{"compound": "D022 niobium trialuminide", "method": "PBE", "E_form [eV/atom]": -0.43}
{"compound": "Ba2CuTeO6", "space_group": "C2/m", "method": "BEEF-vdW", "remark": "it relaxed far from the starting structure; in its own antiferromagnetic order", "total magnetic moment per atom [μ_B/atom]": 0.00}